Calculated properties

La3InO3 (C2/m), neutral O vacancy (site 2 of 3), 28-atom cell by optPBE-vdW (remark: doubtful) -> electronic density of states near the Fermi level (within about 0.4 eV) 0.323 states/eV per atom
Nb2Ni3Al (P6_3/mmc) by r²SCAN -> calculated VBM–CBM gap 0.00 eV
NbW5Mo2 (I4/mmm), point defect Sc_Nb, 1/4 substitution by optPBE-vdW (remark: doubtful: it includes the strain energy of another functional's geometry) -> ΔE_sub 0.65 eV
Ca2CuZn4Si3 (C222), point defect Sn_Si (4-fold site), 1/9 substitution by PBEsol -> electronic density of states near the Fermi level (within about 0.4 eV) 0.259 states/eV per atom